Formula  Space group  System  Method  Remark  Result
TiSi2  Cmcm  Ir migration by the vacancy mechanism, on Si's site, paired with a vacancy of Si, axes a < c < b  r2SCAN  -  net Bader charge of the Ir atom in the transition state -1.22 e; magnetic moment of Ir at the transition state 0 μB; defect relaxation volume in the saddle-point configuration -4.2 Å³; minimum Ir-Si distance at the transition state 2.56 angstrom; minimum Ir-Ti distance at the transition state 2.59 angstrom
amorphous Al<sub>2</sub>O<sub>3</sub> with a surface fluorine density of 7.2 nm⁻²  -  I atom (bonded to Si) of intact adsorbed SiH2I2, coverage 0.90 × 10¹⁴ cm⁻²  r2SCAN ΔSCF on r2SCAN+rVV10 geometries  not checked against measurements; one small patch, and a learned potential made the glass; the surface is metastable, as it has a lower form  I 3d5/2 XPS chemical shift referenced to the I atom bonded to Si in the free SiH<sub>2</sub>I<sub>2</sub> molecule 0.09 eV; initial-state contribution to the I 3d5/2 core-level shift relative to I bonded to Si in gas-phase SiH<sub>2</sub>I<sub>2</sub> 0.82 eV; final-state effect on the I 3d5/2 core-electron binding energy shift from I bonded to Si in gaseous SiH<sub>2</sub>I<sub>2</sub> -0.73 eV
amorphous InGaZnO<sub>4</sub> with a low mass density of 5.24 g cm⁻³  -  O atom (bonded to 1 In, 1 Ga and 1 Zn; 3.42 Å from the defect) at an O vacancy with one H 2.6 Å away (charge -1; as H on metal; the missing O was bonded to 2 In and 2 Zn; the metals nearest to the vacant site are In at 1.6 Å, In at 2.0 Å, Zn at 2.2 Å, Zn at 2.3 Å and Ga at 3.4 Å)  LAK on r2SCAN geometries  such values missed their lab check; a learned potential made the glass; metals trap two of the electrons, and in HSE06 such forms are almost never as stable as charge +1  NQCC C_Q for ¹⁷O -3.36 MHz
the reaction SiI2CH2CHCH2* → SiICH2CHCH2* + I* on Co/Si-terminated CoSi2(110)  -  -  harmonic transition-state theory on r2SCAN+rVV10//rev-vdW-DF2  the same calculation in rev-vdW-DF2 missed its lab check on barriers; the surface itself rearranges  base-10 logarithm of the per-site reverse rate constant in s⁻¹ at 300 °C and unit coverages 10.0
Sb-doped 2H-WSe<sub>2</sub> (P63/mmc) with 1% of Se sites substituted (3.2×10²⁰ cm⁻³)  -  layered bulk, neutral dopants in a periodic supercell, undoped r2SCAN+rVV10 lattice parameters, without SOC  TASK on r2SCAN+rVV10 geometries  the same calculation in HSE06 missed its lab check  computed band-gap change ΔE<sub>g</sub> for jellium hole doping of the pure host to the same carrier concentration 0.002 eV
reactant complex of the gas-phase abstraction Rh(EtCp)(cod) + H → Rh(cyclo[C(CHCH3)CHCHCHCH])(cod) + H2  -  doublet; cod: 1,5-cyclooctadiene  r2SCAN-D4//ωB97X-D3(BJ)  not checked against measurements  relative enthalpy at 298 K (vs. separated reactants) -79.0 kJ mol⁻¹
gaseous ZrPh(OMe)3⁻  -  doublet, anion of: trimethoxo(phenyl)zirconium  ωB97X-D3(BJ)  the ion is at best metastable  zero-point energy correction 5.766 eV
monoclinic HfO<sub>2</sub> with a fluorinated (001) face carrying bridging fluorine at an areal density of 7.6 nm⁻²  -  C atom (bonded to 3 H and C; one of 2 alike) of intact adsorbed Ru(EtCp)2, coverage 0.95 × 10¹⁴ cm⁻²  PBEsol ΔSCF on r2SCAN+rVV10 geometries  not checked against measurements; one of several forms of this termination; the surface is metastable, as it has a lower form  core-level C 1s binding-energy shift (relative to C bonded to 3 H and C in gaseous Ru(EtCp)2) -0.42 eV
reaction Co(tmeda)Cl2(g) + SiH4(g) → Co(s) + CH3N(CH3)CHCHN(CH3)CH3(g) + SiCl2(g) + 3 H2(g)  -  tmeda: tetramethylethylenediamine  ωB97M(2) with measured sublimation enthalpies  the same calculation in ωB97M-V missed its lab check  heat of reaction at 298 K (ΔH) 2.58 eV
amorphous In-Zn-O with In:Zn = 1:5  -  O atom (neighbours Zn at 1.94 Å (which has 3 O), Zn at 1.98 Å (4 O), Zn at 2.05 Å (4 O), Zn at 2.25 Å (3 O); 2.91 Å from the defect) at an O vacancy (charge 0; the missing O was bonded to 1 In and 3 Zn; nearest metals Zn at 1.5 Å, Zn at 2.0 Å, Zn at 2.4 Å, In at 2.5 Å and Zn at 3.1 Å)  HSE06 on r2SCAN geometries  such values missed their lab check; a learned potential made the glass  NQCC C_Q for ¹⁷O -2.60 MHz; EFG tensor asymmetry 0.58
slab of Ge(110) whose top-layer atoms are each capped with one H  -  etch step (*Ge)(*GeH)GeF2 + F2(g) → (*GeH)GeF3 + *GeF (F2 breaking the Ge-Ge back bond; once the site has reacted with 1 HF), cell area 1.36 nm²  HSE06-D3(BJ)//r2SCAN+rVV10  not checked against measurements  relative energy of the product (separated reactants = 0) -6.41 eV
Si2Cl6 adsorbed on Ni-terminated δ-Ni2Si(100) (axes b < a < c) precovered with 13.4 Si per nm²  -  1.05 nm² cell  RPBE//rev-vdW-DF2  the same calculation in rev-vdW-DF2 missed its lab check on clean surfaces; it binds differently on the clean surface  weakening of adsorption relative to the clean surface (positive if weaker) 0.17 eV
monoclinic zirconium(IV) oxide  -  Sc<sub>Zr</sub>–N<sub>O</sub> complex, charge +1, spin 1/2, on the O site with 3 Zr at a mean 2.09 Å, about C1 symmetry, nucleus: Sc with 6 O at 2.06 to 2.27 Å and 1 N at 2.13 Å, part of the defect, 2.13 Å from the atom with the most spin  DD-PBE0 on HSE06 geometries  not checked against measurements  e²qQ/h of ⁴⁵Sc 22.1 MHz
amorphous In-Zn oxide (In:Zn = 1:3)  -  In atom (neighbours O at 2.11, 2.15 and 2.26 Å; H at 1.84 and 1.87 Å; nearest metal In at 3.18 Å; 1.74 Å from the defect) at an O vacancy holding two H (charge 0; as two H on metals; the missing O was bonded to 3 In and 1 Zn; nearest metals In at 1.7 Å, Zn at 2.3 Å, In at 2.4 Å, In at 2.7 Å and In at 3.6 Å)  r2SCAN  such values missed their lab check, which had only other elements; a learned potential made the glass  ¹¹⁵In quadrupole coupling C_Q (eQV_zz/h) 235 MHz; EFG tensor asymmetry 0.66
amorphous In-Ga-O with In:Ga = 3:1  -  O atom (bonded to 3 In and 1 Ga; 3.78 Å from the defect) at an O vacancy holding two H (charge 0; as two H on metals; the missing O was bonded to 3 In and 1 Ga; nearest metals In at 2.1 Å, Ga at 2.2 Å, In at 2.3 Å, In at 2.4 Å and In at 3.3 Å)  r2SCAN  such values missed their lab check; a learned potential made the glass  NQCC C_Q for ¹⁷O 1.74 MHz; EFG tensor asymmetry 0.55
the reaction Al(CH3)2Cl* → Al(CH3)Cl* + CH3* on Al-terminated Al3Ti(110) precovered with 15.0 F per nm²  -  1.4 nm² cell  RPBE//rev-vdW-DF2  the layer has a lower arrangement that the search missed; the barrier may be too high, as the path starts above the reactants' lowest state; the surface itself rearranges; the layer rearranges into a higher form than its reference, and a lower one may exist; may include a further rebuilding of the surface  transition-state energy referenced to the vapor-phase reactant 1.21 eV